With HSE06+D3, we obtain for rhombohedral Bi2Te2S (R-3m) an E_f of -0.32 eV per atom. Calculations on orthorhombic Li3Rh2Ga (Fddd) with DFT-r2SCAN yield an E_f of -0.36 eV per atom. With r2SCAN+rVV10, we obtain for tetragonal MgZn3O4 (I-42m) an E_f of -1.96 eV per atom. With DFT-r2SCAN, we obtain for Pd5CuAs (P4/mmm) an E_f of -0.24 eV per atom.